{"compound": "AlP (space group F-43m) doped with 7.6×10²⁰ cm⁻³ Ge occupying 3.12% of the P sublattice", "system": "ordered doping, neutral -43m-symmetry centers, lattice parameters constrained to undoped r2SCAN values, excluding spin-orbit coupling", "method": "HSE06 on r2SCAN geometries", "remark": "not checked against measurements; another form is close in energy, and other methods may prefer it; unreliable, as the coarse k-mesh may polarize the carriers falsely; its carriers are neither clearly free nor bound", "spin splitting of the conduction band edge (minority minus majority) [eV]": 0.005}
{"compound": "H-terminated Si(110) (apart from the reaction site)", "system": "band of the Si-H stretch of SiH bonded to three Si (one mode per cell) at the reacting site before the step Cl* + H* → HCl(g) (at two top atoms that face each other across a trough (Ge-Cl and Ge-H)), cell area 1.3 nm²", "method": "PBEsol", "mean length of the stretching bonds [Å]": 1.505}
{"compound": "hydroxylated α-Al2O3(0001), with 15.3 bridging OH per nm²", "system": "C atom (in C3NiO3; bonded to O and Ni; one of 3 alike) of the adsorbed product of the step Ni(CO)4 → Ni(CO)3* + CO, coverage 0.73 per nm²", "method": "HSE06 ΔSCF on r2SCAN+rVV10 geometries", "remark": "its lab check passed, but had no case like this; the product may have lower forms; less sure, as electrons probably drifted into a level that the hole pulls down", "core-level C 1s binding energy (from the vacuum level of the adsorbate-free surface, calibrated to one measured line) [eV]": 292.26}
{"compound": "gas-phase reaction TaCl5(PH3) → TaCl5 + PH3", "method": "ωB97M-V//PBE0-D3(BJ)", "remark": "not checked against measurements", "Gibbs energy of reaction at 298 K and 1 bar [kJ/mol]": 19, "Gibbs energy of reaction at 500 K and 1 bar [kJ/mol]": -10, "Gibbs energy of reaction at 700 K and 1 bar [kJ/mol]": -37}
{"compound": "hydroxylated rutile SnO2 (110) surface with terminal and bridging OH densities of 4.7 and 4.7 nm⁻² respectively", "system": "reaction O-H* + Sn(OtBu)4 → O-Sn(OtBu)3* + tBuOH (first ligand exchange), 1.29 nm² surface cell", "method": "r2SCAN+rVV10", "remark": "crowded by its periodic images; sensitive to the slab's thickness", "zero-point correction to the adsorption energy before reaction [eV]": -0.07}
{"compound": "an O vacancy with added 2 H near the interface of La-doped HfO2/SiO2 on Si(001)", "system": "0.2 Å into the amorphous HfO2 from interface 2, the first interface of SiO2 with HfO2", "method": "TASK", "remark": "one site in one model; the same calculation in HSE06 missed its lab check", "transition level above valence band of Si (+2/0) [eV]": 0.50}
{"compound": "amorphous Ga-Zn-O with Ga:Zn = 1:1", "system": "Ga atom (bonded to 4 O at 1.84 to 1.87 Å) (the lower in coupling of 2 such), melt-quench model no. 7, without defects", "method": "r2SCAN with semicore states", "remark": "such values missed their lab check; a learned potential made the glass", "quadrupole coupling C_Q of ⁷¹Ga [MHz]": 7.8}
{"compound": "amorphous In-Zn-O with In:Zn = 1:2", "system": "O atom (bonded to 3 In; to 2 In and 2 Zn without the defect; 2.24 Å from the defect) at interstitial H (charge +1; as a hydroxyl; nearest metals In at 2.5 Å, In at 2.5 Å, In at 2.6 Å, In at 2.7 Å and In at 3.5 Å)", "method": "r²SCAN", "remark": "not checked against measurements; a learned potential made the glass; includes a lasting rearrangement of the glass; without the cell's charged background, about 0.2 eV higher per unit of positive charge; with the core hole its sign may differ", "initial-state O 1s binding-energy shift (relative to its element's mean in the defect-free film) [eV]": -0.17, "initial-state O 1s binding-energy shift (relative to the same atom without the defect) [eV]": -0.04}